DFT results

Within LAK on r²SCAN geometries, an O atom (bonded to 3 In; 3.89 Å from the defect) at an O vacancy holding one H (charge -1; as H on metal; the missing O was bonded to 1 In, 1 Ga and 2 Zn; nearest metals Ga at 1.5 Å, In at 1.9 Å, Zn at 2.2 Å, In at 3.0 Å and In at 3.6 Å) in In-Ga-Zn oxide (amorphous, 2:1:2 metal atomic ratio) (remark: such values missed their lab check; a learned potential made the glass; metals trap two of the electrons, and in HSE06 such forms are almost never as stable as charge +1) is found to have a nuclear quadrupole coupling constant C_Q of ¹⁷O of 4.40 MHz.
Within DFT-r2SCAN, an O atom (bonded to 2 In and 2 Zn; 3.98 Å from the defect) at an O vacancy holding one H (charge +1; as H on metal; the missing O was bonded to 3 In; nearest metals In at 2.0 Å, In at 2.3 Å, In at 2.5 Å, Zn at 3.6 Å and In at 3.7 Å) in In-Ga-Zn oxide (amorphous, 3:1:2 metal atomic ratio) (remark: such values missed their lab check; a learned potential made the glass) is found to have a nuclear quadrupole coupling constant C_Q of ¹⁷O of -2.76 MHz and an EFG asymmetry parameter η of 0.28.
Within DFT-r2SCAN, an O atom (bonded to 2 In, 1 Ga and 1 Zn; 3.04 Å from the defect) at interstitial H (charge -1; as H on metal; nearest metals Zn at 1.8 Å, In at 1.9 Å, Zn at 3.0 Å, Zn at 3.1 Å and In at 3.2 Å) in amorphous In-Ga-Zn oxide (In:Ga:Zn = 4:2:3) (remark: such values missed their lab check; a learned potential made the glass; usually not the lowest form at this charge) is found to have a nuclear quadrupole coupling constant C_Q of ¹⁷O of 2.60 MHz and an EFG asymmetry parameter η of 0.86.
An O atom (bonded to 1 Ga and 3 Zn at 1.85 to 2.43 Å) in reduced-density amorphous InGaZnO4 (ρ = 5.24 g cm⁻³) (pristine, quenched model 3) was studied in LAK on r²SCAN geometries (remark: such values missed their lab check; a learned potential made the glass), where its nuclear quadrupole coupling constant C_Q of ¹⁷O equals 3.86 MHz.
Within LAK on r²SCAN geometries, an O atom (bonded to 1 In, 2 Ga and 1 Zn; 2.72 Å from the defect) at interstitial H (charge -1; as a hydroxyl; nearest metals Ga at 2.4 Å, Zn at 2.5 Å, Zn at 2.6 Å, Zn at 2.7 Å and Ga at 2.9 Å) in amorphous In-Ga-Zn oxide (In:Ga:Zn = 1:3:6) (remark: such values missed their lab check; a learned potential made the glass; metals trap two of the electrons, and in HSE06 such forms are almost never as stable as charge +1; includes a lasting rearrangement of the glass) is found to have a nuclear quadrupole coupling constant C_Q of ¹⁷O of -2.37 MHz.
Within DFT-r2SCAN, an O atom (bonded to 1 In and 2 Ga; 3.11 Å from the defect) at an O vacancy (charge 0; the missing O was bonded to 3 In and 1 Ga; nearest metals Ga at 1.8 Å, In at 1.8 Å, In at 2.2 Å, In at 2.5 Å and Ga at 3.3 Å) in amorphous indium gallium oxide with an atomic In:Ga ratio of 1:1 (remark: such values missed their lab check; a learned potential made the glass) is found to have a nuclear quadrupole coupling constant C_Q of ¹⁷O of 2.42 MHz and an EFG asymmetry parameter η of 0.53.
Within DFT-r2SCAN, an O atom (bonded to 3 Ga; 3.01 Å from the defect) at interstitial H (charge +1; as a hydroxyl; nearest metals Zn at 2.3 Å, Ga at 2.4 Å, Zn at 2.6 Å, Zn at 2.8 Å and Ga at 3.1 Å) in amorphous gallium zinc oxide with an atomic Ga:Zn ratio of 2:1 (remark: such values missed their lab check; a learned potential made the glass) is found to have a nuclear quadrupole coupling constant C_Q of ¹⁷O of 4.91 MHz and an EFG asymmetry parameter η of 0.42.
An O atom (bonded to 2 In and 2 Zn; 3.85 Å from the defect) at interstitial H (charge -1; as H on metal; nearest metals In at 1.9 Å, In at 2.0 Å, In at 2.2 Å, In at 3.2 Å and Zn at 3.3 Å) in amorphous indium zinc oxide with an atomic In:Zn ratio of 5:1 was studied in DFT-r2SCAN (remark: such values missed their lab check; a learned potential made the glass; usually not the lowest form at this charge; the sign means little, as η is near 1), where its nuclear quadrupole coupling constant C_Q of ¹⁷O equals -2.46 MHz and its EFG asymmetry parameter η equals 0.95.